Simulation summary

Crystal, Symmetry, Case, Functional, Remark, Result
MnCoPt2Ni2, P2/m, "(001) surface, 6.3 Å film", DFT (PBEsol), -, magnetic moment 1.25 μB/atom
Ga2Pd2ScLa, -, "slab model of the (10-10) surface, thickness ≈ 12 Å, In substituted for the outermost Ga", optPBE-vdW, -, density of states within about 0.2 eV of the Fermi level 0.788 states/eV per atom
Cu2BiO4, C2/c, "Te substituting for Bi, 1 in 4", DFT (PBEsol), doubtful: it relaxed to a cell whose proportions differ from the given one's by over 8%, substitution energy 1.04 eV
Y2Ag2Mg2Ga, Cm, -, DFT (r2SCAN), -, bulk modulus 66 GPa
HfMg2GeO6, #146, -, DFT (r2SCAN), doubtful, hole mass (harmonic mean over directions) 1.685 m_e
HfPd5CoGe4, #38, -, WC, -, density of states within about 0.4 eV of the Fermi level 0.458 states/eV per atom
TlAuBr4, #12, -, SG4, doubtful: it includes the strain energy of another functional's geometry, formation energy -0.45 eV/atom
InCuTe2, #160, "neutral antisite copper on the indium sublattice (CuIn), 28-atom supercell, referenced to the pure elements", hybrid DFT (HSE06), doubtful: it includes the strain energy of another functional's geometry, formation energy 0.87 eV